formula  system  theory  remark  result
reaction Ru(EtCp)* → Ru* + (EtCp)* on Ru(10-15)  -  harmonic transition-state theory on optB88-vdW//rev-vdW-DF2  the same calculation in rev-vdW-DF2 missed its lab check on barriers; an adsorbate's ring lies on the surface, and has nearly left its metal  log10 of the rate constant of the forward reaction in s⁻¹ at 200 °C 2.2; log10 of the rate constant of the forward reaction in s⁻¹ at 300 °C 4.1; log10 of the rate constant of the forward reaction in s⁻¹ at 400 °C 5.5
the aqueous equilibrium [MoO(OH)4]⁻ + HF ⇌ [MoOF(OH)3(H2O)]⁻  -  r²SCAN-D4/SMD//B3LYP-D4 with no outer waters  not checked against measurements, and ωB97M-V/SMD's mean absolute error on binding constants is 9.3 log units  base-10 logarithm of the equilibrium constant at 25 °C 5.8
wurtzite gallium mononitride  Fe at the Ga position neighboring B at the Ga position, charge 0, spin 5/2, about C1 symmetry, nucleus: Ga with 4 N at 1.95 to 1.96 Å, 3.24 Å from the atom with the most spin  DD-PBE0 on HSE06 geometries  the isotropic part lacks core polarization  Fermi contact term for ⁶⁹Ga 6.49 MHz; dipolar hyperfine coupling T(⁶⁹Ga) (A∥ = A_iso + 2T) 0.99 MHz
gas-phase reaction Mo(cyclo[CH2CHCHCHCHCHCH])(CO)2 + Si(NH2)(OSiH3)3 → MoH(NHSi(OSiH3)3)(cyclo[CH2CHCHCHCHCHCH])(CO)2  second reactant: a molecular model of an amino group on oxide; surface modeled: silicon oxynitride  transition-state theory with Eckart tunneling on ωB97M-V//ωB97X-D3(BJ)  not checked against measurements  log10 per-collision reaction probability (HPL, 100 °C) -9.8; log10 per-collision reaction probability (HPL, 200 °C) -9.5; log10 per-collision reaction probability (HPL, 300 °C) -9.2; log10 per-collision reaction probability (HPL, 400 °C) -9.0